First-principles data

crystal, symmetry, theory, remark, highest zone-center phonon [cm-1]
monoclinic NbO5V, "P2_1/m, no. 11", CHGNet 0.3.0 (machine-learned potential), without LO-TO splitting, 921